Simulation summary

| crystal | space group | case | method | result |
|---|---|---|---|---|
| Sr2Pb | C2/m | - | r²SCAN | shear modulus 14 GPa; Young's modulus 35 GPa |
| CaCu2O4 | I41/a | - | r2SCAN+U with independent particles and r2SCAN+U's gap | spread of the onset of absorption between polarisations 0.06 eV; electronic permittivity by independent particles 8.52; absorption coefficient at 589 nm 28.30 per μm |
| Li3Mn3Sn2 | Cmmm | (310) slab | r²SCAN | surface energy 0.88 J/m2 |
| GeB39As37Te | P3 | temperature: 300 | Boltzmann equation in r2SCAN | mean width of the phonons, as a share of their frequency, at 300 K by the Boltzmann equation in r2SCAN 0.03 % |
| LuSc3Mo4C8 | P3m1 | - | r²SCAN | density 7.27 g/cm³; energy above competing phases 20 meV/atom; cohesive energy 6.66 eV/atom; states at Fermi level 0.30 per eV per atom |
| Hf2TiO6 | Pbcn | temperature: 300 | HSE06 | lattice thermal conductivity along c at 300 K by the Boltzmann equation in HSE06 5.00 W/(m K) |
| MnCo3 | P63/mmc | - | r²SCAN | density 8.34 g/cm³; energy above competing phases 208 meV/atom; cohesive energy 4.27 eV/atom; states at Fermi level 0.87 per eV per atom |
| RbTlAl2O4 | Pmn21 | - | r²SCAN | bulk modulus 81 GPa |
| Hg2W3MoSe8 | P-3m1 | temperature: 600, carriers: electrons, doping: 19 | phonons at Γ and the response to a field (r2SCAN+rVV10) | static permittivity, as AMSET was given it 13.8; polar phonon's effective energy 20 meV |
| GeAs2Te4 | Cm | (112) slab | r2SCAN+rVV10 | surface energy 0.37 J/m2 |
| PdRe2O8 | P-4 | - | G0W0@r2SCAN, before the exciton | calculated band gap by G0W0, before the exciton 3.58 eV |
| Cs4SnO4 | P-43n | - | r²SCAN | calculated band gap 3.50 eV |